GW (G₀W₀@r2SCAN) run on Ca3CdO4 [#47] finished: calculated energy gap = 3.87 eV
rev-vdW-DF2 run on Al2NP [#160] finished: Voigt–Reuss–Hill shear modulus = 58.37 GPa, polycrystalline Young's modulus (Hill) = 149.1 GPa, elastic modulus C11 = 188.4 GPa, elastic modulus C12 = 62.40 GPa, elastic modulus C13 = 60.95 GPa, elastic modulus C33 = 271.3 GPa
PET-OMat-S (machine-learned potential) run on Ba2Pd3As3 [#71] (remark: without LO-TO splitting) finished: highest Γ-point phonon frequency = 212 cm^-1
rMS-RPBEl run on PtNi6Ge [#187], ISPIN = 1 (remark: doubtful: it includes the strain energy of another functional's geometry) finished: energy with respect to the ferromagnetically initialized state = 12.97 meV per Ni atom
r2SCAN+rVV10 run on BaSr2CaHf2Ti2O12 [#160] finished: calculated minimum direct band gap = 2.960 eV
r2SCAN0 run on CaCdNb4O12 [C2/m] finished: calculated energy gap = 5.96 eV
GGA-PBEsol run on GeSiO3 [#221] finished: median optical transition energy = 5.815 eV
HSE run on Y2NbVO8 [I-4m2], -0.5% biaxial strain in the (110) plane finished: strain component in the direction normal to (110) = 0.625 %